When the removal of one surface atom as Cu(g) on H/Cu(111) with 1.5 H atoms nm⁻² adsorbed on the originally clean surface (0.66 nm² surface cell) is calculated with rev-vdW-DF2//r2SCAN+rVV10 (remark: not checked against measurements; an upper bound), the removal energy at the easiest site found, with any ligands taken from the surface is 4.32 eV.

We ran r2SCAN+rVV10 on MoO2Cl2 adsorbed on a full inhibitor layer of CF3COOH (bound by CF3COOH → C2OF3* + O* + ½ H2; 3.9 per nm²) on bare molybdenum(110) (1.54 nm² supercell) (remark: not checked against measurements) and found that its molecular ΔE_ads (negative for binding) is -1.93 eV.

When the initial uptake of tricarbonyl(trimethylenemethane)ruthenium after the inhibitor acetic acid (100 Pa; a full layer wherever it stays) on H/Si(100)-(2×1) (1 H per dimer atom) vs a-SiO2 (OH density 4.1 nm⁻²) (precursor pressure of 10 Pa) is calculated with transition-state theory on r2SCAN+rVV10 (no better than guessing on published processes) (remark: this method missed its lab check on sticking probabilities; first steps on ideal surfaces, not a film's selectivity; one patch of a glass that a learned potential made; the reference surface relaxed to a lower form; the slab has a lower form; this approach missed its lab check on selectivity; uptake on H-terminated Si is rough; uptake on SiO2 may be too high), the uptake-rate ratio of hydrogen-passivated silicon to SiO2 at 150 °C (log10 scale) is 3.4 and the uptake-rate ratio of hydrogen-passivated silicon to SiO2 at 250 °C (log10 scale) is 3.2.

When a single Mo adatom on free-standing monolayer h-BN with one B monovacancy under 6% biaxial tensile strain is calculated with rev-vdW-DF2 on r2SCAN+rVV10 geometries (remark: not checked against measurements; leaving the opening costs more), the through-sheet diffusion barrier from where the atom lands is 0.45 eV.

We ran r2SCAN on r2SCAN+rVV10 geometries on a surface Si atom (bonded to 3 O, and to O of the adsorbate; 1.9 Å below the adsorbate-free surface's top heavy atom) beside reacted MeCHO (turned into C2H5O2 (with OH from the slab, on Si)) on α-cristobalite SiO2(101) with 4.9 Q³ silanols/nm² (coverage 0.61 × 10¹⁴ cm⁻²) (remark: other products may be lower) and found that its ground-state Bader charge of Si is 3.23 e and its atoms-in-molecules (AIM) charge on Si with the core vacancy present and its charge counted is 3.50 e.

We ran scalar-relativistic CCSD(T) on a single gas-phase pair of neutral Co and Cs atoms (collision: head-on, energy: CM frame, electronic state: lowest found) (remark: not checked against measurements; less sure, as one determinant describes the pair poorly) and found that its r_min at 1 eV is 2.094 Å and its r_min at 3 eV is 1.877 Å.

We ran DFT (PBEsol) on the coherent Rh(111)/Ru(0001) interface doped with Cl (areal solute density 1/0.75 nm⁻², commensurate 1:1 surface cells, θ = 0°, ε(Ru) = -0.6%, -0.6%) (remark: the same calculation in r2SCAN missed its lab check; an idealized interface, with no sites tried inside the Ru; the conductor would break within itself first) and found that its Rice-Wang change in work of separation per solute atom, solute on the Rh fracture surface (negative if embrittling) is -4.78 eV.

We ran DFT (PBEsol) on rutile-type TiO2 ((110) film at +1% biaxial strain, space group Imma, the ideal rutile cell's axes a ≤ b, single domain at 0 K and fixed strain) (remark: the same calculation in r2SCAN+rVV10 missed its lab check; undoped rutile TiO2 comes out much too soft) and found that its mean static dielectric constant ε_0 is 750, its zero-frequency dielectric constant for E ⊥ film plane is 224, its static ε_r (E ∥ a) is 209, its b-axis static k value is 209 and its c-axis static κ is 1830.

We ran r2SCAN + Boltzmann transport on fcc Cu(100) capped with a thin melt-quenched Al2O3 layer (layer with 49 atoms nm⁻², mean of 2 structures, cell cross-section 102 Å²) (remark: this method missed its lab check; a learned potential made the layer) and found that its fraction of drift momentum lost in surface scattering, 1 - p (0 if specular) is 0.501 and its dρ/d(1/t) per surface in the thick-film limit is 5.72 μΩ cm nm.

When a Zn atom (neighbours O at 1.97, 2.01, 2.03 and 2.49 Å; H at 1.66 Å; nearest metal Zn at 3.04 Å; 1.66 Å from the defect) at an O vacancy holding two H (charge 0; as two H on metals; the missing O was bonded to 1 In, 1 Ga and 2 Zn; nearest metals In at 1.9 Å, Ga at 2.0 Å, Zn at 2.1 Å, Zn at 2.2 Å and Zn at 3.6 Å) in amorphous In-Ga-Zn-O (In:Ga:Zn = 2:1:1) is calculated with HSE06 ΔSCF on r2SCAN geometries (remark: not checked against measurements; a learned potential made the glass), the Zn 2p core-level binding energy shift relative to the Zn average in the defect-free film is 0.17 eV.

When alpha-ThSi2-type lanthanum disilicide (r2SCAN lattice parameters and atomic positions) is calculated with LAK + Boltzmann transport with a constant relaxation time (remark: the same calculation in r2SCAN missed its lab check on Hall coefficients for a constant mean free path), the low-field ordinary Hall constant at 295 K for a field applied along the a direction (positive if hole-like) is -1.99 ×10⁻¹⁰ m³/C, the ordinary weak-field Hall coefficient at 295 K with the field along the c axis (negative for electron-like carriers) is 1.08 ×10⁻¹⁰ m³/C and the ordinary R_H at 295 K (low-field limit, directional average, negative if electron-like) is -0.967 ×10⁻¹⁰ m³/C.

When anatase TiO2 co-doped with 1 Al and 1 V on Ti sites per 8 formula units (stress-free P-42m cell, most stable atomic arrangement found) is calculated with DFT (LDA) (remark: not checked against measurements), the computed electronic band gap is 1.7 eV.

We ran r2SCAN+rVV10 on wurtzite AlN with Mg on 16.7% of the cation sites and V on 8.33% of the cation sites (stress-free, one quasi-random Al36Mg8V4N48 cell, lowest unconstrained path found for polarization reversal in 48 formula units) (remark: not checked against measurements) and found that its barrier height for polarization switching is 82.2 meV per formula unit.

When orthorhombic ruthenium silicide (Ru5Si3) in No. 55 (at the r2SCAN equilibrium geometry, lattice constants ordered c < a < b) is calculated with r2SCAN+SOC + Boltzmann transport with a constant relaxation time (remark: the same calculation in r2SCAN missed its lab check on Hall coefficients for a constant mean free path; the mean Hall coefficient's sign depends on the scattering that is assumed; so anisotropic that a polycrystal's value can lie far from the mean), the low-field ordinary Hall constant at 295 K for a field applied along the a direction (positive if hole-like) is -0.945 ×10⁻¹⁰ m³/C, the low-field ordinary Hall constant at 295 K for a field applied along the b direction (positive if hole-like) is 0.970 ×10⁻¹⁰ m³/C, the ordinary weak-field Hall coefficient at 295 K with the field along the c axis (negative for electron-like carriers) is -0.297 ×10⁻¹⁰ m³/C and the ordinary R_H at 295 K (low-field limit, directional average, negative if electron-like) is -0.091 ×10⁻¹⁰ m³/C.

When the etch reaction HfF4(s) + 3 CH4(g) → HfF(CH3)3(g) + 3 HF(g) of bulk HfF4 in C2/c is calculated with RPBE//r2SCAN+rVV10 (remark: only r2SCAN+rVV10 has a lab check's verdict), the overall reaction energy per atom removed is 7.50 eV.

When SiF3(a) → SiF2(a) + F(a) on the Si-terminated (111) face of CoSi2 is calculated with rev-vdW-DF2 (remark: this method missed its lab check), the energy barrier for the surface reaction from the adsorbed initial state is 0.67 eV.